Computed values

Crystal	Space group	System	Theory	Remark	Result
monoclinic Nb₅V	C2/m	tantalum at the niobium position (site 3 of 3), 1 in 20	HISS	doubtful: it relaxed to a cell whose proportions differ from the given one's by over 8%	density of states within about 0.4 eV of the Fermi energy 1.025 states/eV per atom
cubic CuGaGe	F-43m	-	DFT-PBEsol	-	single-crystal elastic constant C44 30.69 GPa; ν_VRH 0.375; polycrystalline longitudinal sound velocity 4.266 km s⁻¹; transverse wave speed cT in a polycrystalline solid 1.908 km s⁻¹; θD from the mean sound velocity 253.5 K
hexagonal Zr₃CoNi₂Al₃	P-62m	-	HISS	-	density of states within about 0.4 eV of the Fermi energy 0.414 states/eV per atom
hexagonal CaAlAsO(11-20) surface	P6₃mc	7.8 Å film	DFT (r2SCAN)	-	IP 4.91 eV
hexagonal La₂GaAl₂Ge(11-20) surface	P-6m2	4.3 Å film	r2SCAN+SOC	-	work function Φ 3.57 eV
NbWB	Cmcm	(100) surface, 9.7 Å film	DFT (r2SCAN)	-	average nearest-neighbor distance ⟨dNN⟩ 2.230 angstrom; distance between the top and bottom atomic planes of the slab 8.025 angstrom; closest atom–atom distance 1.798 angstrom
CsYZnSe3	Cmcm	N substituting for Se (4-fold site), 1 in 18	PET-OMat-S (machine-learned potential)	-	substitution energy 2.49 eV
rhombohedral Zr₂S₃	R-3	scandium at the zirconium position (site 2 of 3), 1 in 16	PET-MAD-S 1.6 (machine-learned potential)	-	substitution energy -0.82 eV
rhombohedral Al₇P₆As	R3m	neutral vacancy on the aluminum sublattice (site 6 of 7), 56-atom cell, from the pure elements	r2SCAN+rVV10	doubtful: it includes the strain energy of another functional's geometry	defect formation energy 5.34 eV
trigonal Pb₂CdSe₃	P-3m1	neutral lead on the cadmium site, 24-atom cell	DSH	-	calculated maximum bandgap in the neighbourhood of the Fermi energy 0.414 eV; calculated ε(lowest unoccupied) − ε(highest occupied) 0.414 eV
trirutile WV₂O₆	-	indium at the tungsten position, 1 in 4	DFT-PBEsol	-	substitution energy 1.44 eV
orthorhombic SnAl₄O₇	Pmn2₁	sulfur at the oxygen position (site 4 of 4), 1 in 28	hybrid DFT (HSE06)	-	calculated maximum bandgap in the neighbourhood of the Fermi energy 4.691 eV; calculated ε(lowest unoccupied) − ε(highest occupied) 4.691 eV